With a mean-field microkinetic model on rev-vdW-DF2 (worse than guessing on published processes), we obtain for thermal ALD of Ir on Ir(100) from IrCp(CO)2, then O3 (doses: 10 Pa for 2 s then 100 Pa for 10 s, with 5 s purges) (remark: this model missed its lab check; the precursor already loosens a ligand as it lands; the model has no sink for the precursor's carbon, so any that stays limits growth; self-limited growth) a net Ir deposition per ALD cycle at 100 °C of 4.5 atoms/nm², a net Ir deposition per ALD cycle at 200 °C of 4.4 atoms/nm² and a net Ir deposition per ALD cycle at 300 °C of 3.9 atoms/nm².